DFT results

GGA-PBE predicts that a (11-20) film of CaMgSi (about 9 Å thick (on the ordered crystal's own axes), with Ag for the outermost Mg) has a work function φ of 3.50 eV.